DFT results

Rh3Sn4 (R-3m), Ag substituting for Rh (next to 2 Rh and 6 Sn), 1 in 12 / DFT (r2SCAN) / substitutional energy: 0.77 eV
Al4 In4 P5 Sb3 (#6), substitutional Si impurity at the P site (Si_P) (site 4 of 5), 1 in every 10 substituted / DFT (LDA) (remark: doubtful: it includes the strain energy of another functional's geometry) / substitutional energy: 1.27 eV
Nb2Pd (P4/nmm), Ag substituting for Pd, 1 in 8 / hybrid DFT (HSE06) (remark: doubtful: it includes the strain energy of another functional's geometry) / substitutional energy: 1.30 eV
Mo2GaC MAX phase (P63/mmc), Cl substituting for C, 1 in 8 / DFT-PBEsol / substitutional energy: 3.09 eV
ordered Zr0.5Ti0.5Se2 (#10), substitutional Hf impurity at the Zr site (Hf_Zr), 1 in every 4 substituted / r²SCAN+D3(BJ) / substitutional energy: 0.05 eV
Ba5Pd2Sn (Fmmm), K substituting for Ba (site 3 of 3), 1 in 20 / PET-OMat-S (machine-learned potential) / substitutional energy: 0.61 eV
Rh1 S1 Sn1 (#2), substitutional Sb impurity at the S site (Sb_S), 1 in every 12 substituted / PET-MAD-S 1.6 (machine-learned potential) / substitutional energy: 0.84 eV
Te8 V1 Zr3 (#166), substitutional As impurity at the Te site (As_Te) (next to 1 V and 2 Zr), 1 in every 16 substituted / MACE-MPA-0 (machine-learned potential) (remark: doubtful: it includes the strain energy of another functional's geometry) / substitutional energy: 0.92 eV
Rh (Fm-3m), Zn substituting for Rh, 1 in 27 / DFT-PBEsol / substitutional energy: -0.28 eV
layered LiRhO2, substitutional Cd impurity at the Li site (Cd_Li), 1 in every 13 substituted / DFT-PBEsol / substitutional energy: 4.02 eV
pyrite-type iridium oxide, substitutional Cd impurity at the Ir site (Cd_Ir), 1 in every 16 substituted / hybrid DFT (HSE06) (remark: doubtful: it includes the strain energy of another functional's geometry) / substitutional energy: 1.04 eV
Ga1 Hf1 V1 (#139), substitutional W impurity at the vanadium site (W_V), 1 in every 10 substituted / PET-OMat-S (machine-learned potential) / substitutional energy: 0.07 eV
Tl2Pt2O7 (Fd-3m), Ga substituting for Tl, 1 in 8 / r²SCAN+rVV10 / substitutional energy: -1.93 eV
Ga2 Ni1 Rh1 Sr1 (#119), substitutional Co impurity at the Rh site (Co_Rh), 1 in every 5 substituted / hybrid DFT (HSE06) / substitutional energy: 2.10 eV
Ba2SnBiO6 (Fm-3m), As substituting for Sn, 1 in 4 / r²SCAN+SOC (remark: doubtful) / substitutional energy: 1.09 eV
Co1 Si4 (#152), substitutional Ni impurity at the Co site (Ni_Co), 1 in every 6 substituted / vdW-DF-cx (remark: doubtful: it includes the strain energy of another functional's geometry) / substitutional energy: 0.63 eV
Ba1 Ge2 Sn2 (#139), substitutional Ca impurity at the Ba site (Ca_Ba), 1 in every 5 substituted / MACE-MPA-0 (machine-learned potential) (remark: doubtful: it relaxed to a cell whose proportions differ from the given one's by over 8%) / substitutional energy: 0.61 eV
Ba1 Cu1 Ga2 Pd1 (#67), substitutional Au impurity at the Pd site (Au_Pd), 1 in every 6 substituted / DFT-PBEsol / substitutional energy: 0.37 eV
Cu2MnSiS4 (Pmn21), Sb substituting for S (site 2 of 3), 1 in 16 / DFT (r2SCAN) / substitutional energy: 2.83 eV
O1 P3 S4 Sc8 (#166), substitutional I impurity at the S site (I_S) (site 1 of 2), 1 in every 8 substituted / DFT-PBEsol / substitutional energy: 1.84 eV
Cl3 N3 Ti1 (#2), substitutional Te impurity at the Cl site (Te_Cl) (site 2 of 3), 1 in every 12 substituted / HSE06+D3(BJ) / substitutional energy: 3.12 eV
Al1 Fe7 (#139), substitutional Si impurity at the Al site (Si_Al), 1 in every 4 substituted / DFT (r2SCAN) (remark: doubtful) / substitutional energy: -0.19 eV
V3Sn (P4/mmm), As substituting for Sn, 1 in 8 / DFT-PBEsol / substitutional energy: -0.99 eV
PtAu2 (I4/mmm), Ni substituting for Pt, 1 in 9 / hybrid DFT (HSE06) / substitutional energy: 0.42 eV
alpha-PbO2-type germania, substitutional P impurity at the O site (P_O), 1 in every 16 substituted / DFT-PBEsol / substitutional energy: 6.25 eV
beta-CoGa, substitutional Be impurity at the Ga site (Be_Ga), 1 in every 16 substituted / DFT-PBEsol / substitutional energy: 0.02 eV
La4 Pd2 Sn5 (#12), substitutional Ca impurity at the La site (Ca_La) (15-fold site), 1 in every 12 substituted / DFT-PBEsol / substitutional energy: 0.60 eV
Ga2 S2 Te1 (#109), substitutional Be impurity at the Ga site (Be_Ga), 1 in every 16 substituted / DFT (r2SCAN) / substitutional energy: 0.73 eV
tetragonal PbTiO3 (P4mm), As substituting for Ti, 1 in 8 / DFT-PBEsol / substitutional energy: 6.81 eV
ordered In0.375Al0.625P (#160), substitutional Sb impurity at the P site (Sb_P) (site 1 of 8), 1 in every 24 substituted / WC (remark: doubtful: it includes the strain energy of another functional's geometry) / substitutional energy: 1.17 eV
MgCd3Hg3S7 (P1), Ga substituting for Hg (site 1 of 3), 1 in 6 / DFT (r2SCAN) / substitutional energy: -0.64 eV
Ni5Sn7 (I4mm), Bi substituting for Sn (site 3 of 3), 1 in 21 / DFT (LDA) (remark: doubtful: it includes the strain energy of another functional's geometry) / substitutional energy: 0.84 eV